compound, theory, remark, n-type SBH [eV], p-type SBH [eV]
Hf2Ni on AlGaN2(000-1), r²SCAN with HSE06 band edges, this method failed its lab check, 0.93, 3.26